DFT results

Task: estimate the DFT (PBEsol) result for CoAg [R3̄m] (+0.8% (0001) biaxial strain).
Answer: orbital magnetic moment of the most magnetic element 0.099 μ_B, elastic strain energy 1.773 meV atom⁻¹ and mean in-plane stress σ_∥ (positive = tensile) 2.588 GPa

Q: What does r2SCAN meta-GGA give for Pt3Ni4Cu [I4/mmm] (at 10 GPa) (remark: doubtful)?
A: The orbital magnetic moment of the most magnetic element is 0.039 μ_B.

Task: estimate the DFT (PBEsol) result for CoPdNi [Imm2] (-0.8% (001) biaxial strain).
Answer: orbital magnetic moment of the most magnetic element 0.079 μ_B, elastic strain energy 1.772 meV atom⁻¹ and mean in-plane stress σ_∥ (positive = tensile) -2.942 GPa

Q: What does DFT-LDA give for Heusler-type Mn₃Si (+1% (001) biaxial strain)?
A: The orbital magnetic moment of the most magnetic element is 0.007 μ_B, the elastic strain energy is -1.104 meV atom⁻¹ and the mean in-plane stress σ_∥ (positive = tensile) is 1.733 GPa.

Q: What does DFT-LDA give for MnCoGe [I4mm]?
A: The orbital magnetic moment of the most magnetic element is 0.029 μ_B.

Q: What does DFT (PBEsol) give for Mn₃Ge [Pm3̄m] (-1.5% [001] uniaxial strain)?
A: The orbital magnetic moment of the most magnetic element is 0.015 μ_B, the elastic strain energy is 0.449 meV atom⁻¹ and the uniaxial stress (tension positive) is -0.825 GPa.

Task: estimate the DFT (PBEsol) result for γ-MnS [P63mc] (at 1.5 GPa) (remark: not the ground state).
Answer: orbital magnetic moment of the most magnetic element 0.006 μ_B

Task: estimate the DFT-LDA result for Co₄Ga [I4/m].
Answer: orbital magnetic moment of the most magnetic element 0.057 μ_B, ν (Hill average) 0.329, polycrystalline longitudinal sound velocity 6.052 km/s, polycrystalline transverse sound velocity 3.058 km/s and Debye temperature derived from elastic moduli 466.9 K